With r2SCAN+rVV10, we obtain for the etch step HF(g) → F (on 1 Zr) + H (on 1 O), with the surface's Zr-F and Zr-F formed, and O-Zr and Zr-F parted (HF splitting its H-F bond, starting over Zr and O) on fluorinated m-ZrO2(-111) with F density 18.0 nm⁻² (cell area 1.33 nm²) (remark: the saddle covers only a later part of the step; the surface is metastable, as it has a lower form) an out-of-plane dipole change per cell at the transition state (relative to the surface before reaction, positive outwards) of 0.13 e Å.

With r2SCAN+rVV10, we obtain for the reaction F* + H* → HF(g) (recombinative desorption) at neighbouring atoms of two dimers in one row (Si-F and Ge-H) on otherwise clean Si(001)-2×1 (2.36 nm² cell) (remark: the reference surface relaxed to a lower form) a surface-normal dipole of the simulation cell at the TS minus that of the surface before reaction (positive outwards) of 0.09 e Å, a Hirshfeld charge on the reacting Si atom in the transition state of 0.14 e, a Hirshfeld charge on the reacting Ge atom in the transition state of -0.07 e, a Hirshfeld charge on the reacting F atom in the transition state of -0.09 e, a Hirshfeld charge on the reacting H atom in the transition state of 0.10 e and a shift in the cell's dipole toward the vacuum after the step and purge of any gaseous product, referenced to the pre-step surface of 0.05 e Å.

Calculations on the reaction O-H* + BCl3 → O-BCl2* + HCl (first ligand exchange) on hydroxylated monoclinic HfO2(001), with 7.6 bridging OH per nm² (1.06 nm² cell) with r2SCAN+rVV10 yield a shift in the cell's dipole toward the vacuum after the step and purge of any gaseous product, referenced to the pre-step surface of -0.43 e Å.

Calculations on the reaction O-H* + SiH2Cl2 → O-SiH2Cl* + HCl (first ligand exchange) on α-Al2O3(0001) after chlorination, with 5.1 terminal Cl/nm² and 5.1 bridging OH/nm² (cell area 1.37 nm²) with r2SCAN+rVV10 yield a shift in the cell's dipole toward the vacuum after the step and purge of any gaseous product, referenced to the pre-step surface of 0.16 e Å.

With r2SCAN+rVV10, we obtain for the etch step *TiF2 + HF(g) → *TiF2-F + H (on 1 O) (HF splitting its H-F bond) on fluorinated anatase TiO2(101), with 5.2 terminal F and 5.2 bridging F per nm² (1.16 nm² cell) a change in outward dipole moment per cell from the initial surface to the adsorbed products of 0.00 e Å.

With r2SCAN+rVV10, we obtain for the etch step (*Ge)2(*GeH)Ge(OH) + HF(g) + H2O(g) → (*Ge)2GeF(OH) + *GeH2 + H2O(g) (HF breaking the Ge-Ge dimer bond, with H2O as the proton's relay) on OH/H-terminated Ge(100)-(2×1) (one of each per dimer, all OH on one side of the row) (at the Ge (initially O 1.80 Å, Ge 2.44/2.45/2.51 Å) where the 2.51 Å bond breaks, 1.28 nm² cell area) an out-of-plane dipole change per cell at the transition state (relative to the surface before reaction, positive outwards) of 0.38 e Å, a Hirshfeld charge on the reacting F atom at the transition state of -0.15 e, a Hirshfeld charge on the reacting O atom at the transition state of -0.17 e and a shift in the out-of-plane dipole per cell relative to the pre-step surface (positive toward vacuum, after reaction and loss of any volatile product) of -0.05 e Å.

Calculations on the reaction Zn(C2H5)2(g) → ZnC2H5* + C2H5* (dissociative adsorption; ZnC2H5 goes to the P atom and C2H5 to the In atom) at two top atoms that face each other across a trough (bare In and bare P) on bare (110) face of InP (cell area 1.47 nm²) with r2SCAN+rVV10 yield a surface-normal dipole of the simulation cell at the TS minus that of the surface before reaction (positive outwards) of 0.10 e Å and a change in the cell's outward dipole with the products adsorbed, from the surface before the step of 0.18 e Å.

Calculations on the reaction Si-O-H* + SiH(NMe2)3 → Si-O-SiH(NMe2)2* + HNMe2 (next cycle's ligand exchange; following O-H* + SiCl4 → O-SiCl3* + HCl and then O-SiCl3* + H2O → O-SiCl2(OH)* + HCl and then O-SiCl2(OH)* + H2O → O-SiCl(OH)2* + HCl and then O-SiCl(OH)2* + H2O → O-Si(OH)3* + HCl; the grafted Si is bonded to one O of the surface) on α-cristobalite SiO2(101) with 4.9 single silanols per nm² (1.63 nm² cell) with r2SCAN+rVV10 yield a shift in the cell's dipole toward the vacuum after the step and purge of any gaseous product, referenced to the pre-step surface of -0.07 e Å.

With r2SCAN+rVV10, we obtain for the etch step (*N)SiF3 + HCl(g) → *NH + SiClF3(g) (HCl breaking the last Si-N back bond; once the site has reacted with 2 HF) on (0001) face of beta-Si3N4 bearing 6.0 fluorine atoms and 6.0 NH groups per square nanometer (cell area 1.50 nm²) a shift in the out-of-plane dipole per cell relative to the pre-step surface (positive toward vacuum, after reaction and loss of any volatile product) of 0.26 e Å.

Calculations on the etch step (*Si)3SiH + OH(g) → (*Si)3Si• + H2O(g) (OH• taking H) on slab of Si(111) whose top-layer atoms are each capped with one H (cell area 1.15 nm²) with r2SCAN+rVV10 yield a shift in the out-of-plane dipole per cell relative to the pre-step surface (positive toward vacuum, after reaction and loss of any volatile product) of 0.00 e Å.

With r2SCAN+rVV10, we obtain for the reaction H2O(g) + H* → OH* + H2(g) (exchange with a surface group; the molecule's H atom bonds to the surface group's H atom, and the rest of the molecule stays on the surface) at a surface Al atom on AlN(11-20) slab, otherwise clean (cell area 1.07 nm²) a shift in the cell's dipole toward the vacuum after the step and purge of any gaseous product, referenced to the pre-step surface of -0.09 e Å.

With r2SCAN+rVV10, we obtain for the etch step (*C)3CH + H2O(g) + H2O(g) → (*C)3C(OH) + H2(g) + H2O(g) (H2O replacing H, with a second H2O as the proton's relay) on H-saturated diamond(111) with every topmost C atom capped by one H (cell area 0.88 nm²) a shift in the out-of-plane dipole per cell relative to the pre-step surface (positive toward vacuum, after reaction and loss of any volatile product) of -0.06 e Å.